DFT results

Q: What does r2SCAN+SOC give for holes in the valence band of C3Y4 (space group #220) (remark: The undoped crystal's own electrons and holes change the coefficient by 10 μV/K or more up to 10¹⁸ per cm³ at 900 K, and the second set's often at heavier doping and lower temperature too. Those values hang on the gap, and on giving electrons and holes the same relaxation time. r2SCAN usually makes a gap too narrow. HSE06 gives these bands a gap of 1.13 eV)?
A: The Seebeck coefficient at 600 K (doping 1e+18 per cm³) is 532 μV/K, the Seebeck coefficient at 600 K (doping 1e+19 per cm³) is 336 μV/K, the Seebeck coefficient at 600 K (doping 1e+20 per cm³) is 157 μV/K and the Seebeck coefficient at 600 K (doping 1e+21 per cm³) is 47 μV/K.

Task: estimate the r2SCAN+SOC result for holes in the valence band of B3KO9Sr4 (space group #40) (remark: The holes are so heavy that they may hop rather than move in bands, which the calculation assumes).
Answer: Seebeck coefficient at 600 K (doping 1e+18 per cm³) 756 μV/K, Seebeck coefficient at 600 K (doping 1e+19 per cm³) 558 μV/K, Seebeck coefficient at 600 K (doping 1e+20 per cm³) 359 μV/K and Seebeck coefficient at 600 K (doping 1e+21 per cm³) 157 μV/K

Q: What does HSE06+SOC give for free carriers (electrons) in B2CaHfO6 (space group #148)?
A: The Seebeck coefficient at 600 K (doping 1e+18 per cm³) is -736 μV/K, the Seebeck coefficient at 600 K (doping 1e+19 per cm³) is -538 μV/K, the Seebeck coefficient at 600 K (doping 1e+20 per cm³) is -341 μV/K and the Seebeck coefficient at 600 K (doping 1e+21 per cm³) is -154 μV/K.

Q: What does r2SCAN+SOC give for holes in the valence band of delafossite CuO2Sm?
A: The Seebeck coefficient at 600 K (doping 1e+18 per cm³) is 876 μV/K, the Seebeck coefficient at 600 K (doping 1e+19 per cm³) is 678 μV/K, the Seebeck coefficient at 600 K (doping 1e+20 per cm³) is 480 μV/K and the Seebeck coefficient at 600 K (doping 1e+21 per cm³) is 288 μV/K.

Task: estimate the HSE06+SOC result for free carriers (electrons) in O7Sc3V (space group #20).
Answer: Seebeck coefficient at 600 K (doping 1e+18 per cm³) -721 μV/K, Seebeck coefficient at 600 K (doping 1e+19 per cm³) -523 μV/K, Seebeck coefficient at 600 K (doping 1e+20 per cm³) -328 μV/K and Seebeck coefficient at 600 K (doping 1e+21 per cm³) -151 μV/K

Task: estimate the r2SCAN+SOC result for free carriers (electrons) in MgMo2O7 (space group #4) (remark: The electrons are so heavy that they may hop rather than move in bands, which the calculation assumes).
Answer: Seebeck coefficient at 600 K (doping 1e+18 per cm³) -785 μV/K, Seebeck coefficient at 600 K (doping 1e+19 per cm³) -587 μV/K, Seebeck coefficient at 600 K (doping 1e+20 per cm³) -388 μV/K and Seebeck coefficient at 600 K (doping 1e+21 per cm³) -192 μV/K

Task: estimate the HSE06+SOC result for holes in the valence band of H5Na3O16Se4 (space group #2) (remark: The holes are so heavy that they may hop rather than move in bands, which the calculation assumes).
Answer: Seebeck coefficient at 600 K (doping 1e+18 per cm³) 853 μV/K, Seebeck coefficient at 600 K (doping 1e+19 per cm³) 655 μV/K, Seebeck coefficient at 600 K (doping 1e+20 per cm³) 456 μV/K and Seebeck coefficient at 600 K (doping 1e+21 per cm³) 257 μV/K

Q: What does HSE06+SOC give for free carriers (electrons) in CrN4Y2 (space group #11)?
A: The Seebeck coefficient at 600 K (doping 1e+18 per cm³) is -663 μV/K, the Seebeck coefficient at 600 K (doping 1e+19 per cm³) is -465 μV/K, the Seebeck coefficient at 600 K (doping 1e+20 per cm³) is -268 μV/K and the Seebeck coefficient at 600 K (doping 1e+21 per cm³) is -90 μV/K.

Q: What does r2SCAN+SOC give for holes in the valence band of chalcopyrite As2BeGe (remark: The undoped crystal's own electrons and holes change the coefficient by 10 μV/K or more up to 10¹⁸ per cm³ at 900 K, and the second set's often at heavier doping and lower temperature too. Those values hang on the gap, and on giving electrons and holes the same relaxation time. r2SCAN usually makes a gap too narrow. HSE06 gives these bands a gap of 1.19 eV)?
A: The Seebeck coefficient at 600 K (doping 1e+18 per cm³) is 541 μV/K, the Seebeck coefficient at 600 K (doping 1e+19 per cm³) is 346 μV/K, the Seebeck coefficient at 600 K (doping 1e+20 per cm³) is 174 μV/K and the Seebeck coefficient at 600 K (doping 1e+21 per cm³) is 66 μV/K.

Task: estimate the r2SCAN+SOC result for free carriers (electrons) in IrScSi (space group #62) (remark: The undoped crystal's own electrons and holes change the coefficient by 10 μV/K or more up to 10²¹ per cm³ at 300 K, up to 10²¹ at 600 K and up to 10²¹ at 900 K, and the second set's often at heavier doping and lower temperature too. Those values hang on the overlap, and on giving electrons and holes the same relaxation time. HSE06 gives these bands no gap).
Answer: Seebeck coefficient at 600 K (doping 1e+18 per cm³) -10 μV/K, Seebeck coefficient at 600 K (doping 1e+19 per cm³) -10 μV/K, Seebeck coefficient at 600 K (doping 1e+20 per cm³) -10 μV/K and Seebeck coefficient at 600 K (doping 1e+21 per cm³) -16 μV/K

Task: estimate the r2SCAN+SOC result for holes in the valence band of F4GaSn (space group #12).
Answer: Seebeck coefficient at 600 K (doping 1e+18 per cm³) 784 μV/K, Seebeck coefficient at 600 K (doping 1e+19 per cm³) 585 μV/K, Seebeck coefficient at 600 K (doping 1e+20 per cm³) 386 μV/K and Seebeck coefficient at 600 K (doping 1e+21 per cm³) 186 μV/K

Q: What does r2SCAN+SOC give for holes in the valence band of monoclinic NaS2Sb?
A: The Seebeck coefficient at 600 K (doping 1e+18 per cm³) is 486 μV/K, the Seebeck coefficient at 600 K (doping 1e+19 per cm³) is 292 μV/K, the Seebeck coefficient at 600 K (doping 1e+20 per cm³) is 126 μV/K and the Seebeck coefficient at 600 K (doping 1e+21 per cm³) is 65 μV/K.

Q: What does r2SCAN+SOC give for holes in AgAlSe2 (space group P-4m2)?
A: The Seebeck coefficient at 600 K (doping 1e+18 per cm³) is 732 μV/K, the Seebeck coefficient at 600 K (doping 1e+19 per cm³) is 534 μV/K, the Seebeck coefficient at 600 K (doping 1e+20 per cm³) is 342 μV/K and the Seebeck coefficient at 600 K (doping 1e+21 per cm³) is 170 μV/K.

Task: estimate the r2SCAN+SOC result for holes in the valence band of Cl2Hg3O2 (space group #14) (remark: The undoped crystal's own electrons and holes change the coefficient by 10 μV/K or more up to 10¹⁹ per cm³ at 600 K and up to 10²⁰ at 900 K, and the second set's often at heavier doping and lower temperature too. Those values, of which some even have their sign reversed, hang on the gap, and on giving electrons and holes the same relaxation time. r2SCAN usually makes a gap too narrow. HSE06 gives these bands a gap of 1.29 eV).
Answer: Seebeck coefficient at 600 K (doping 1e+18 per cm³) -92 μV/K, Seebeck coefficient at 600 K (doping 1e+19 per cm³) 528 μV/K, Seebeck coefficient at 600 K (doping 1e+20 per cm³) 366 μV/K and Seebeck coefficient at 600 K (doping 1e+21 per cm³) 175 μV/K

Task: estimate the HSE06+SOC result for holes in the valence band of GeO3Sr (space group #221).
Answer: Seebeck coefficient at 600 K (doping 1e+18 per cm³) 787 μV/K, Seebeck coefficient at 600 K (doping 1e+19 per cm³) 589 μV/K, Seebeck coefficient at 600 K (doping 1e+20 per cm³) 391 μV/K and Seebeck coefficient at 600 K (doping 1e+21 per cm³) 200 μV/K

Task: estimate the HSE06+SOC result for holes in the valence band of F12SrV2 (space group #115) (remark: The holes are so heavy that they may hop rather than move in bands, which the calculation assumes).
Answer: Seebeck coefficient at 600 K (doping 1e+18 per cm³) 899 μV/K, Seebeck coefficient at 600 K (doping 1e+19 per cm³) 701 μV/K, Seebeck coefficient at 600 K (doping 1e+20 per cm³) 503 μV/K and Seebeck coefficient at 600 K (doping 1e+21 per cm³) 310 μV/K